{"formula": "ZnPt₂Se₃", "sg": "P3̄m1, No. 164", "xc": "DFT-r2SCAN", "CIELAB lightness L*": 75, "colour parameter a*": 0.00, "b*": -2, "CIE 1976 a,b chroma": 2}
{"formula": "Hf₂Ir₃Al₉", "sg": "Cmcm, No. 63", "xc": "DFT-r2SCAN", "CIELAB lightness L*": 78, "colour parameter a*": 1, "b*": 3, "CIE 1976 a,b chroma": 3}
{"formula": "Sb₃Te₂S", "sg": "P3̄m1, No. 164", "xc": "r²SCAN+rVV10", "CIELAB lightness L*": 83, "colour parameter a*": 0.00, "b*": -4, "CIE 1976 a,b chroma": 4}
{"formula": "La₄Bi₂AsS", "sg": "Imma, No. 74", "xc": "r²SCAN+rVV10", "CIELAB lightness L*": 64, "colour parameter a*": -2, "b*": -4, "CIE 1976 a,b chroma": 5}
{"formula": "HfNiAuAl", "sg": "P3̄m1, No. 164", "xc": "DFT-r2SCAN", "CIELAB lightness L*": 72, "colour parameter a*": 1, "b*": 0.00, "CIE 1976 a,b chroma": 1}
{"formula": "Sc₈Ge₃AsTe₄", "sg": "R3̄m, No. 166", "xc": "DFT-r2SCAN", "CIELAB lightness L*": 69, "colour parameter a*": 5, "b*": 1, "CIE 1976 a,b chroma": 5}
{"formula": "Bi₂In₂Te₅", "sg": "P3̄m1, No. 164", "xc": "r²SCAN+rVV10", "CIELAB lightness L*": 83, "colour parameter a*": 0.00, "b*": -4, "CIE 1976 a,b chroma": 4}
{"formula": "Ba2Au3Sn4Sb", "sg": "P-4m2", "xc": "DFT-r2SCAN", "CIELAB lightness L*": 80, "colour parameter a*": 1, "b*": 1, "CIE 1976 a,b chroma": 2}
{"formula": "Mn₃Rh₄Ge", "sg": "I4/mmm, No. 139", "xc": "DFT-r2SCAN", "CIELAB lightness L*": 76, "colour parameter a*": 0.00, "b*": 4, "CIE 1976 a,b chroma": 4}
{"formula": "CaAuSi", "sg": "C2/m, No. 12", "xc": "DFT-r2SCAN", "CIELAB lightness L*": 75, "colour parameter a*": 1, "b*": -1, "CIE 1976 a,b chroma": 1}
{"formula": "YPd₂In₃", "sg": "Immm, No. 71", "xc": "DFT-r2SCAN", "CIELAB lightness L*": 83, "colour parameter a*": 1, "b*": 6, "CIE 1976 a,b chroma": 6}
{"formula": "TaCo", "sg": "P63/mmc", "xc": "DFT-r2SCAN", "CIELAB lightness L*": 80, "colour parameter a*": 1, "b*": 3, "CIE 1976 a,b chroma": 3}
{"formula": "YZnSn₂", "sg": "P4/mmm, No. 123", "xc": "DFT-r2SCAN", "CIELAB lightness L*": 85, "colour parameter a*": 2, "b*": 1, "CIE 1976 a,b chroma": 2}
{"formula": "Nb12AuAl3", "sg": "Pmmm", "xc": "DFT-r2SCAN", "CIELAB lightness L*": 82, "colour parameter a*": 3, "b*": 4, "CIE 1976 a,b chroma": 4}
{"formula": "Pd₆GaSb₂", "sg": "P6̄2m, No. 189", "xc": "DFT-r2SCAN", "CIELAB lightness L*": 82, "colour parameter a*": -3, "b*": 7, "CIE 1976 a,b chroma": 7}
{"formula": "La₆As₂PS₃", "sg": "C2/m, No. 12", "xc": "r²SCAN+rVV10", "CIELAB lightness L*": 55, "colour parameter a*": -9, "b*": -8, "CIE 1976 a,b chroma": 12}
{"formula": "Mg₂Ag₃Sn", "sg": "P2/m, No. 10", "xc": "DFT-r2SCAN", "CIELAB lightness L*": 89, "colour parameter a*": 0.00, "b*": -1, "CIE 1976 a,b chroma": 1}
{"formula": "SrAgAl", "sg": "P21/c", "xc": "DFT-r2SCAN", "CIELAB lightness L*": 82, "colour parameter a*": 1, "b*": 6, "CIE 1976 a,b chroma": 6}
{"formula": "LaAu₂Sn", "sg": "P6₃/mmc, No. 194", "xc": "DFT-r2SCAN", "CIELAB lightness L*": 75, "colour parameter a*": 0.00, "b*": 2, "CIE 1976 a,b chroma": 2}
{"formula": "Mg₂PtGa₆", "sg": "C2/m, No. 12", "xc": "DFT-r2SCAN", "CIELAB lightness L*": 87, "colour parameter a*": 0.00, "b*": 3, "CIE 1976 a,b chroma": 3}
{"formula": "ordered ScGa₀.₅Al₁.₅", "sg": "Pmm2, No. 25", "xc": "DFT-r2SCAN", "CIELAB lightness L*": 76, "colour parameter a*": 3, "b*": -2, "CIE 1976 a,b chroma": 4}
{"formula": "TiRhPdCu", "sg": "Pmmm, No. 47", "xc": "DFT-r2SCAN", "CIELAB lightness L*": 86, "colour parameter a*": -2, "b*": 1, "CIE 1976 a,b chroma": 2}
{"formula": "ScCo₂RhB", "sg": "P4/mmm, No. 123", "xc": "DFT-r2SCAN", "CIELAB lightness L*": 78, "colour parameter a*": 2, "b*": 3, "CIE 1976 a,b chroma": 4}
{"formula": "Y₃Mg₃Ag₂Al", "sg": "P6̄2m, No. 189", "xc": "DFT-r2SCAN", "CIELAB lightness L*": 84, "colour parameter a*": 0.00, "b*": 3, "CIE 1976 a,b chroma": 3}
{"formula": "Ba₃Pd₄In₄", "sg": "Immm, No. 71", "xc": "DFT-r2SCAN", "CIELAB lightness L*": 73, "colour parameter a*": 9, "b*": -6, "CIE 1976 a,b chroma": 11}
{"formula": "PdCu₃Zn₄", "sg": "P4/mmm, No. 123", "xc": "DFT-r2SCAN", "CIELAB lightness L*": 94, "colour parameter a*": -10, "b*": 44, "CIE 1976 a,b chroma": 45}
{"formula": "CaCu2Al10", "sg": "Fmmm", "xc": "DFT-r2SCAN", "CIELAB lightness L*": 90, "colour parameter a*": 0.00, "b*": -1, "CIE 1976 a,b chroma": 1}
{"formula": "Sr₂Cu₄Ga₃Sn", "sg": "P4̄m2, No. 115", "xc": "DFT-r2SCAN", "CIELAB lightness L*": 86, "colour parameter a*": 1, "b*": 8, "CIE 1976 a,b chroma": 8}
{"formula": "Mg₁₄ZnSi", "sg": "Amm2, No. 38", "xc": "DFT-r2SCAN", "CIELAB lightness L*": 95, "colour parameter a*": 0.00, "b*": 0.00, "CIE 1976 a,b chroma": 1}
{"formula": "ordered PdIn₀.₇₅Ga₀.₂₅", "sg": "R3, No. 146", "xc": "DFT-r2SCAN", "CIELAB lightness L*": 83, "colour parameter a*": -1, "b*": 8, "CIE 1976 a,b chroma": 8}
{"formula": "BaLaIn₄", "sg": "F4̄3m, No. 216", "xc": "DFT-r2SCAN", "CIELAB lightness L*": 80, "colour parameter a*": -2, "b*": -4, "CIE 1976 a,b chroma": 4}
{"formula": "Ta₄W₃Ru", "sg": "Pmmm, No. 47", "xc": "DFT-r2SCAN", "CIELAB lightness L*": 80, "colour parameter a*": 0.00, "b*": 2, "CIE 1976 a,b chroma": 2}